Calculations on Ga10Sb7PAs2 (space group Pm, no. 6) with PET-MAD-S 1.6 (machine-learned potential) yield an average volume per atom of 26.7 Å3/atom.
Calculations on the (11-20) surface plane of ZrTiVN3 (space group P3m1, no. 156) (thickness t = 7.6 Å) with r²SCAN yield a γ_surf of 2.52 J/m^2.